Computed values

Calculations on orthorhombic WO2 in Pnma, #62 with r2SCAN+U yield an average Bader charge of W of 2.35 e and an average Bader charge of O of -1.18 e.
With r2SCAN, we obtain for monoclinic Sn4Au2Ag in C2/m, #12 a real part of the dielectric function at 633 nm of -20 and an ε″(633 nm) of 25.
Calculations on orthorhombic Co3La2Ge5 in Ibam, #72 with r2SCAN yield a dNN(Co–Ge) of 2.37 Å and a dNN(La–Ge) of 2.98 Å.
Calculations on cubic Ru2Ca2O7 in Fd-3m, #227 with r2SCAN yield an absolute value of eQV_zz/h at the ruthenium nucleus of 15.2 MHz and a Ru NQR frequency ν_NQR (highest line) of 4.34 MHz.
Calculations on tetragonal Zn3Au4Ba2Ge in P-4m2, #115 with r2SCAN yield a free-carrier plasma frequency of 3.63 eV, a root-mean-square Fermi velocity of 5.62 ×10⁵ m/s, an electrical resistivity times electron MFP of 22.4 ×10⁻¹⁶ Ω m², a minimum plasma energy ħω_p of 2.37 eV, a largest principal plasma frequency of 4.12 eV and an electrical resistivity times electron mean free path (ρ·λ) for transport along the best axis of 17.4 ×10⁻¹⁶ Ω m².
With r2SCAN+rVV10, we obtain for monoclinic La5BaSb6 in C2/m, #12 a Ba 5p electron count per atom (filled states) of 6.0, a barycentre of the filled part of the Ba 5p band referenced to the Fermi energy of -12.62 eV, a La 5d electron count per atom (filled states) of 2.0, a La 4f electron count per atom (filled states) of 0.1, a barycentre of the filled part of the La 4f band referenced to the Fermi energy of -0.68 eV and a Sb 5s electron count per atom (filled states) of 1.6.
Calculations on tetragonal TiSr3O5 in I4/mcm, #140 with r2SCAN yield a bulk modulus of 84 GPa.
Calculations on B2 AlRh with r2SCAN yield a DOS at the Fermi level of 0.22 per eV per atom.
Calculations on monoclinic Pt3RhCo4 in C2/m, #12 with r2SCAN + SOC yield a MAE/V of 3.19 MJ/m³, a magnetocrystalline anisotropy energy of 0.52 meV per magnetic atom, a magnetocrystalline anisotropy field μ₀H_A of 7.4 T, a magnetic hardness parameter κ of 1.86, an upper limit of the energy product of 231 kJ/m³ and a magnetic polarization J (spin only) of 1.08 T.
Calculations on rhombohedral ordered Rb0.5Na0.5CdBr3 in R3, #146 with r2SCAN+rVV10 yield an atomic volume of 31 Å^3/atom.
Calculations on Cu3PSe3S in Cm with r2SCAN shifted to the HSE06 gap yield a zero-frequency electronic refractive index of 3.23, an optical dielectric constant of 10.4, a refractive index at 589 nm of 3.62, a long-wavelength birefringence of 0.122, a birefringence at 589 nm of 0.673 and a direct absorption edge (α = 1 μm⁻¹) of 1.32 eV.
Calculations on tetragonal CuPt2Zr in P4/mmm, #123 with r2SCAN yield an average Bader charge of Zr of 1.89 e, an average Bader charge of Pt of -1.04 e and an average Bader charge of Cu of 0.19 e.
Calculations on triclinic WBrCl3 in P-1, #2 with r2SCAN+U+rVV10 shifted to the HSE06 gap yield a zero-frequency electronic refractive index of 2.21, an optical dielectric constant of 4.87, a refractive index at 589 nm of 2.45, a long-wavelength birefringence of 0.305, a birefringence at 589 nm of 0.604 and a direct absorption edge (α = 1 μm⁻¹) of 2.26 eV.
Calculations on monoclinic InPd6Sr2Ge in C2/m, #12 with r2SCAN yield an average Bader charge of Sr of 1.44 e, an average Bader charge of Pd of -0.58 e, an average Bader charge of In of 0.34 e and an average Bader charge of Ge of 0.23 e.
With r2SCAN, we obtain for tetragonal Pd5HfSi in P4/mmm, #123 a shear modulus of 70.5 GPa, an elastic modulus (E) of 188 GPa, a negative ratio of transverse to axial strain of 0.33, a calculated density of 11.3 g/cm^3, a bulk modulus of 189 GPa and a universal anisotropy factor AU of 0.31.
With r2SCAN+rVV10, we obtain for Tl3CeAc2Te6 in C2/m a calculated smallest direct gap of 1.05 eV and a calculated electronic band gap Eg with SOC included of 0.98 eV.